DFT (r2SCAN) predicts that SnSbBr [P3m1] (on the lattice of SnAsBr) has a N(E) within ~0.2 eV of E_F of 0.434 states/eV per atom and a ⟨v_F⟩ of 6.099 10⁵ m/s. r2SCAN+rVV10 gives Hf3Zr4Ge [Pmm2] a N(E) within ~0.2 eV of E_F of 0.892 states/eV per atom. DFT (r2SCAN) gives PtAgIn4 [P4/mmm] a N(E) within ~0.2 eV of E_F of 0.389 states/eV per atom. DFT-PBEsol gives CaCuOS [Pmmm] (remark: doubtful) a N(E) within ~0.2 eV of E_F of 0.230 states/eV per atom. DFT (r2SCAN) predicts that FeCoNi [I4mm] has a N(E) within ~0.2 eV of E_F of 0.766 states/eV per atom, a ⟨v_F⟩ of 3.075 10⁵ m/s, a degree of spin polarisation around E_F of -62.81 % and a highest spin magnetic moment among all atomic sites of 3.046 μ_B. DFT-PBEsol gives Zn3PBi [Pmm2] (+2.4% biaxial strain in the (001) plane, other dimensions held) a N(E) within ~0.2 eV of E_F of 0.249 states/eV per atom and an average in-plane normal stress (+ tensile, − compressive) of 2.536 GPa. DFT-PBE gives FePt2Ni [P4/mmm] (+1.2% uniaxial strain along [001]) a N(E) within ~0.2 eV of E_F of 1.095 states/eV per atom, a ⟨v_F⟩ of 3.524 10⁵ m/s, a degree of spin polarisation around E_F of -46.94 %, a highest spin magnetic moment among all atomic sites of 2.963 μ_B, an elastic strain energy of 1.138 meV atom⁻¹ and an axial stress under uniaxial loading (tensile positive) of 2.288 GPa. MS2 predicts that BaAl2PbO6 [P4/mmm] has a N(E) within ~0.2 eV of E_F of 0.485 states/eV per atom. WC gives Ti3V2N5 [R-3m] (at 5 GPa) (remark: doubtful) a N(E) within ~0.2 eV of E_F of 0.501 states/eV per atom. DFT-PBEsol gives Heusler MnNi2Ge [Fm-3m] a N(E) within ~0.2 eV of E_F of 0.676 states/eV per atom, a ⟨v_F⟩ of 3.986 10⁵ m/s, a degree of spin polarisation around E_F of -25.76 %, an elastic tensor component C11 of 186.3 GPa, an elastic tensor component C12 of 186.1 GPa and an elastic tensor component C44 of 90.13 GPa. DFT-PBEsol gives HfPb [Pm-3m] a N(E) within ~0.2 eV of E_F of 1.233 states/eV per atom and a ⟨v_F⟩ of 3.376 10⁵ m/s. DFT (LDA) predicts that Sn2Ge3 [Cm] (+0.75% biaxial strain in the (001) plane) has a N(E) within ~0.2 eV of E_F of 0.064 states/eV per atom. DFT (r2SCAN) gives NbZrO4 [P-4m2] (+1.2% biaxial strain in the (001) plane) (remark: doubtful: the average over energy may be far from the value at the Fermi level itself, and can even change the other way) a N(E) within ~0.2 eV of E_F of 0.641 states/eV per atom. DFT (r2SCAN) gives CsCl-type PdMg [Pm-3m] a N(E) within ~0.2 eV of E_F of 0.430 states/eV per atom, a ⟨v_F⟩ of 8.255 10⁵ m/s and a melting temperature T_m of 1633 K. DFT (LDA) gives MoZrN2 [P-6m2] (on the lattice of HfZrN2) a N(E) within ~0.2 eV of E_F of 0.674 states/eV per atom. DFT (r2SCAN) gives ZrNbN2 [P4/mmm] (+3.6% biaxial strain in the (001) plane) a N(E) within ~0.2 eV of E_F of 0.478 states/eV per atom, an elastic strain energy of 51.96 meV atom⁻¹ and an average in-plane normal stress (+ tensile, − compressive) of 19.15 GPa.